crystal	system	theory	transition level above valence band (+2/0) [eV]	transition level below conduction band (+2/0) [eV]	transition level above valence band (0/-1) [eV]	transition level below conduction band (0/-1) [eV]	transition level above valence band (-1/-2) [eV]	transition level below conduction band (-1/-2) [eV]
baddeleyite-type hafnium oxide	Sn(Hf)-V(O) associate	hybrid DFT (HSE06)	3.02	2.67	4.67	1.02	5.07	0.61